Simulation summary

Co2 Cu6 Ni3 Pt5 (P1), P1 configuration, 41% heteroatomic pairs
functional: EAM (force field)
total energy with respect to the P1 configuration with 59% unlike-atom pairs: 31.71 meV per atom